Calculated properties

Formula; Theory; Remark; Result
tetragonal HgCdTe2 (100) [zincblende (110)] deposited on chalcopyrite ZnSnSb2 (110), fit 2; r2SCAN+rVV10; -; "interfacial work of separation 0.96 J/m^2; shortest interatomic distance across the interface 2.65 Å; dipole-induced energy shift at the interface -0.09 eV"
KTa0.5Sb0.5O3–YGa0.75In0.25O3 heterointerface on SrTiO3(001); a dielectric-dependent hybrid + SOC; this method failed a lab check: barrier for electrons; ΔEc (YGa0.75In0.25O3 relative to KTa0.5Sb0.5O3) 0.571 eV
crystalline Zr3TaC4 on top of a-HfO2, interfacial oxygen 4.5 nm⁻²; r2SCAN with HSE06 band edges; "a learned potential made the glass; doubtful"; p-type Schottky barrier height 4.392 eV
ScGe/AlAs (001) Schottky contact; r²SCAN; -; interfacial energy -0.14 J/m^2
LaNi3 on AlGaN2(0001); r²SCAN; -; interfacial energy 0.60 J/m^2
orthorhombic GeAsSe (001)/cubic Na2Se (110) junction; r2SCAN+rVV10 with HSE06 band edges; -; "ΔEv (GeAsSe relative to Na2Se) -0.44 eV; ΔEc (GeAsSe relative to Na2Se) -1.11 eV"
Ni4B3/4H-SiC (0001) Schottky contact; r2SCAN with HSE06 band edges; this method failed its lab check; "n-type Schottky barrier height 1.54 eV; p-type Schottky barrier height 1.60 eV"
P63/mmc WSe2(0001) on Pmc21 AlGaN2(100) [wurtzite (11-20)]; r2SCAN+rVV10 with HSE06 band edges; -; "ΔEv (WSe2 relative to AlGaN2) 1.62 eV; ΔEc (WSe2 relative to AlGaN2) -1.35 eV"
Al (111) coating on HfSi2 (101) (C49 structure); r2SCAN+rVV10; -; "interfacial work of separation 2.17 J/m^2; Wad (capped at 2γ_metal) 2.06 J/m^2; Young's contact angle 0 deg; interfacial spacing d 1.84 Å"
Im-3m Fe(100) on Fm-3m MgO(100); r2SCAN+rVV10; this method failed a lab check: work of separation; interfacial work of separation 2.01 J/m^2
I-42d MgSiAs2(110) on I-42d CuAlSe2(110); r2SCAN+rVV10; -; "interfacial work of separation 0.66 J/m^2; shortest interatomic distance across the interface 2.24 Å; dipole-induced energy shift at the interface -0.29 eV"
LaOs2/Si (111) Schottky contact; r²SCAN; -; interfacial energy -0.89 J/m^2